r2SCAN meta-GGA predicts that monoclinic Ba₅IrAu₂ [C2/c] has a minimum barium–iridium bond distance d_min of 3.03 Å and a minimum barium–gold bond distance d_min of 3.28 Å.

r2SCAN meta-GGA predicts that SrCo2Si [P63/mmc] has a minimum cobalt–silicon bond distance d_min of 2.36 Å and a minimum strontium–cobalt bond distance d_min of 2.90 Å.

r²SCAN+rVV10 predicts that monoclinic In₆I₃BrCl₂ [C2/m] has a minimum indium–chlorine bond distance d_min of 2.85 Å, a minimum indium–bromine bond distance d_min of 2.98 Å and a minimum indium–iodine bond distance d_min of 3.17 Å.

r2SCAN meta-GGA gives tetragonal Zr₂VAgN [P4/mmm] a minimum vanadium–nitrogen bond distance d_min of 2.00 Å, a minimum zirconium–nitrogen bond distance d_min of 2.24 Å and a minimum zirconium–silver bond distance d_min of 3.01 Å.

r²SCAN+rVV10 predicts that monoclinic Rb₂NbBr₈ [C2/m] has a minimum niobium–bromine bond distance d_min of 2.52 Å, a shortest Br–Br distance of 2.91 Å and a minimum rubidium–bromine bond distance d_min of 3.24 Å.

r2SCAN meta-GGA gives CaEuPd4Tl2 [P-6m2] a minimum palladium–thallium bond distance d_min of 2.80 Å, a minimum calcium–palladium bond distance d_min of 2.98 Å and a minimum europium–palladium bond distance d_min of 3.05 Å.

r²SCAN+rVV10 gives tetragonal ordered K₀.₅Na₀.₅InCl₄ [I4̄] a minimum indium–chlorine bond distance d_min of 2.39 Å, a minimum sodium–chlorine bond distance d_min of 2.96 Å and a minimum potassium–chlorine bond distance d_min of 3.08 Å.

r²SCAN+rVV10 predicts that monoclinic GdNpCl₆ [C2] has a minimum gadolinium–chlorine bond distance d_min of 2.67 Å and a minimum neptunium–chlorine bond distance d_min of 2.74 Å.

r2SCAN meta-GGA predicts that monoclinic TlIn(SeO₄)₂ [C2/m] has a minimum selenium–oxygen bond distance d_min of 1.61 Å, a minimum indium–oxygen bond distance d_min of 2.13 Å and a minimum thallium–oxygen bond distance d_min of 2.94 Å.

r2SCAN meta-GGA predicts that Ca2Pd21Si6 [Fm-3m] has a minimum palladium–silicon bond distance d_min of 2.38 Å, a shortest Pd–Pd distance of 2.69 Å and a minimum calcium–palladium bond distance d_min of 2.83 Å.

r2SCAN meta-GGA gives HfPdCuIn [F-43m] a minimum hafnium–copper bond distance d_min of 2.80 Å, a minimum hafnium–palladium bond distance d_min of 2.80 Å and a minimum palladium–indium bond distance d_min of 2.80 Å.

r2SCAN meta-GGA predicts that tetragonal K₂(N₃)Br [P4/mbm] has a shortest N–N distance of 1.17 Å, a minimum potassium–nitrogen bond distance d_min of 2.92 Å and a minimum potassium–bromine bond distance d_min of 3.49 Å.

r2SCAN meta-GGA predicts that orthorhombic Mg₈Pt₂Ag [Imm2] has a minimum magnesium–platinum bond distance d_min of 2.65 Å and a minimum magnesium–silver bond distance d_min of 2.76 Å.

r2SCAN meta-GGA gives hexagonal AgRhO₂ [P6₃/mmc] a minimum rhodium–oxygen bond distance d_min of 2.04 Å and a minimum silver–oxygen bond distance d_min of 2.10 Å.

r2SCAN meta-GGA gives rhombohedral Mg₄Pt₂Ag [R3̄m] a minimum magnesium–platinum bond distance d_min of 2.66 Å and a minimum magnesium–silver bond distance d_min of 2.80 Å.

r²SCAN+rVV10 gives C6H22N4OS3Sn [P-1] a minimum hydrogen–oxygen bond distance d_min of 0.97 Å, a minimum nitrogen–hydrogen bond distance d_min of 1.02 Å, a minimum hydrogen–carbon bond distance d_min of 1.09 Å, a minimum nitrogen–carbon bond distance d_min of 1.46 Å, a minimum hydrogen–sulfur bond distance d_min of 2.22 Å and a minimum tin–sulfur bond distance d_min of 2.34 Å.